YMg5Ni2 (space group Immm, no. 71)
functional: r2SCAN
Bader partial charge averaged over Y sites: 1.59 e
Bader partial charge averaged over Mg sites: 1.18 e
Bader partial charge averaged over Ni sites: -3.75 e

SrAuZn2Al (space group I4mm, no. 107)
functional: r2SCAN
Bader partial charge averaged over Sr sites: 1.41 e
Bader partial charge averaged over Au sites: -1.48 e
Bader partial charge averaged over Zn sites: -0.36 e
Bader partial charge averaged over Al sites: 0.78 e

Na2AuP (space group Cmcm)
functional: r2SCAN
Bader partial charge averaged over Na sites: 0.82 e
Bader partial charge averaged over Au sites: -0.57 e
Bader partial charge averaged over P sites: -1.08 e

Zr2FeCo3 (space group P63/mmc)
functional: r2SCAN
Bader partial charge averaged over Zr sites: 1.36 e
Bader partial charge averaged over Fe sites: -0.31 e
Bader partial charge averaged over Co sites: -0.81 e